Calculated properties

Task: estimate the r²SCAN result for ordered Mg0.5Zn0.5Pt (space group I4/mmm, No. 139).
Answer: ρ 13.52 g/cm³, E_hull (compound itself excluded from the hull) -2 meV per atom, cohesive energy 4.42 eV atom⁻¹ and total density of states (TDOS) at E_F 0.22 per eV per atom

Q: What does r2SCAN+rVV10 give for Bi16MoSb15Te47I (space group Cm) (remark: the magnetic order is undecided)?
A: The net magnetic moment μ is 0.04 μB per atom.

Task: estimate the r²SCAN result for the barium tantalum oxide BaTa4O11 (space group P6_322, No. 182).
Answer: net magnetic moment μ 0.00 μB per atom

Task: estimate the r²SCAN result for TiHg (space group P4/nmm).
Answer: E_f -0.04 eV atom⁻¹

Q: What does r²SCAN give for Sc5Pt3 intermetallic (space group P6_3/mcm, No. 193)?
A: The ρ is 8.66 g/cm³, the E_hull (compound itself excluded from the hull) is 29 meV per atom, the cohesive energy is 5.73 eV atom⁻¹ and the total density of states (TDOS) at E_F is 0.91 per eV per atom.

Task: estimate the r2SCAN+rVV10 result for Ba3Ge2O4 (space group R-3m).
Answer: elastic shear modulus 35 GPa and Young's modulus of elasticity 91 GPa

Q: What does r²SCAN give for Li4WO5 (space group P-1)?
A: The cell volume per atom is 8.8 Å³/atom.

Task: estimate the r2SCAN+U, with faces that a learned potential relaxed and DFT didn't result for 2H-YCuO2 (space group P63/mmc).
Answer: 5 nm particle formation energy from slabs optimized with a machine learning potential rather than DFT -2.528 eV atom⁻¹

Task: estimate the r²SCAN result for Y3Ni2 intermetallic (space group C2/m, No. 12).
Answer: largest atom-resolved magnetic moment 0.07 μB, magnetization 0.04 T, magnitude of the spin polarisation P at the Fermi energy 19 % and lowest energy among non-FM spin configurations, referenced to FM 11 meV per magnetic atom

Q: What does r²SCAN give for the point defect H(i) in titanium nitride Ti19N21 (space group Cm, No. 8)?
A: The binding energy of an extra hydrogen atom to the host lattice is 1.09 eV, the V(host + one H atom) − V(host) is -0.2 Å^3 and the change in total magnetization of the cell upon insertion of one H atom is 0.00 μB.

Q: What does HSEsol give for Lu2Mg2Ga2HfGeO12 (space group Ibca, No. 73)?
A: The E_f is -2.84 eV atom⁻¹.

Q: What does r²SCAN give for the magnesium beryllium chloride MgBe2Cl6 (space group Fdd2, No. 43)?
A: The E_f is -1.79 eV atom⁻¹.

Q: What does r2SCAN+rVV10 give for the strontium palladium oxide SrPd3O4 (space group Pm-3n, No. 223)?
A: The E_f is -1.37 eV atom⁻¹.

Q: What does r²SCAN give for CuW3Mo3O18 (space group P3)?
A: The calculated VBM–CBM gap is 0.00 eV.

Q: What does HSE06 give for the copper indium uranium sulfide CuInUS3 (space group Cmcm, No. 63)?
A: The calculated VBM–CBM gap is 1.45 eV.

Q: What does r²SCAN give for the (01-12) face of lanthanum gold oxide LaAuO2 (space group R-3m, No. 166)?
A: The surface energy σ is 0.57 J/m^2.

Task: estimate the r²SCAN result for NaMnTe2 (space group P-3m1).
Answer: ρ 5.10 g/cm³, cohesive energy 2.93 eV atom⁻¹ and total density of states (TDOS) at E_F 0.544 per eV per atom
In the lab, NaMnTe2 (P3m1) shows a density of 4.068 g/cm³ (single crystal, X-ray density, single-crystal X-ray diffraction).

Task: estimate the HSE06+D3 result for the cesium magnesium zinc antimonide Cs3Mg2ZnSb3 (space group Pmmn, No. 59).
Answer: calculated VBM–CBM gap 0.80 eV

Q: What does r²SCAN give for the lanthanum titanium niobium nitride LaTi3NbN5 (space group Pmmn, No. 59)?
A: The ρ is 6.53 g/cm³, the E_hull (compound itself excluded from the hull) is 75 meV per atom, the cohesive energy is 6.51 eV atom⁻¹ and the total density of states (TDOS) at E_F is 0.31 per eV per atom.

Task: estimate the r²SCAN result for the (11-22) face of zirconium molybdenum carbide Zr7Mo5C12 (space group P-62m, No. 189).
Answer: surface energy σ 2.43 J/m^2

Q: What does r²SCAN give for the (100) face of Co3GeSi2 (space group P2_1, No. 4) (remark: on (100), O next to Co and Ge, H to Co)?
A: The r2SCAN final-state (FS) energy of H2O split into neighbouring adsorbates is 0.26 eV.

Q: What does r2SCAN+rVV10 give for the (10-10) surface of CaTe (space group P63/mmc)?
A: The surface energy σ is 0.39 J/m^2.

Q: What does r²SCAN give for the (001) face of iron gold boride FeAuB (space group Cmcm, No. 63) (slab: large)?
A: The E_ads(F) from r2SCAN is -1.10 eV.

Task: estimate the r²SCAN result for the (130) surface of Rb2SnP2 (space group Ibam).
Answer: surface energy σ 0.24 J/m^2

Task: estimate the r2SCAN+U result for interstitial H in Li3Mn2Al3O8 (space group R-3m).
Answer: binding energy of an extra hydrogen atom to the host lattice -2.32 eV, V(host + one H atom) − V(host) 11.2 Å^3 and change in total magnetization of the cell upon insertion of one H atom 1 μB

Q: What does PBEsol give for the potassium lanthanum indium nitride KLa4In2N3 (space group R-3m, No. 166)?
A: The bulk modulus B is 52 GPa.

Task: estimate the r2SCAN+U result for the point defect Vac(Ni)^0 in nickel manganese oxide Ni37MnO38 (space group R-3, No. 148) (μ_Ni at the Ni-rich limit).
Answer: energy of formation 2.18 eV

Task: estimate the r2SCAN+rVV10 result for ordered K0.5Na0.5NbTe2 (space group P2_1/m, No. 11).
Answer: elastic shear modulus 26 GPa and Young's modulus of elasticity 66 GPa

Q: What does r²SCAN give for the (211) face of pyrochlore Tl2Mn2O7?
A: The surface energy σ is 1.31 J/m^2.

Task: estimate the r²SCAN result for RbAgMgCdSe4 (space group P3m1, No. 156) (NM calculation).
Answer: ρ 4.83 g/cm³, cohesive energy 2.76 eV atom⁻¹ and total density of states (TDOS) at E_F 0.159 per eV per atom

Task: estimate the HSE06 result for LaOSe (space group Cmce, No. 64).
Answer: calculated min. direct gap 2.28 eV, calculated band gap with SOC 1.38 eV, ρ 6.21 g/cm³ and E_hull (compound itself excluded from the hull) 26 meV per atom

Task: estimate the r2SCAN+rVV10 result for the cadmium indium phosphide CdInP2 (space group P-4m2, No. 115).
Answer: E_f -0.04 eV atom⁻¹